InGaZnO4 (amorphous), O atom (bonded to 1 In, 2 Ga and 1 Zn at 1.86 to 2.37 Å), defect-free, quenched sample 4 / r²SCAN with semicore states (remark: such values missed their lab check; a learned potential made the glass; the sign means little, as η is near 1) / ¹⁷O quadrupole coupling C_Q (eQV_zz/h): 2.97 MHz